a shorted capacitor of polar (Pca21) Hf0.5Zr0.5O2 (001) between Mo(110) electrodes, 8 cation planes thick, ordered alloy, at +2% biaxial strain, bcc Mo strained to fit the film, abrupt single-domain model, polarization counted from cubic fluorite, planes counted from the interface that the polarization points away from | r2SCAN+rVV10 (remark: not checked against measurements) | layer-averaged cation Bader charge (cation layer 1): 2.43 e | layer-averaged cation Bader charge (cation layer 2): 2.67 e | layer-averaged cation Bader charge (cation layer 3): 2.67 e | layer-averaged cation Bader charge (cation layer 4): 2.67 e | layer-averaged cation Bader charge (cation layer 5): 2.67 e | layer-averaged cation Bader charge (cation layer 6): 2.67 e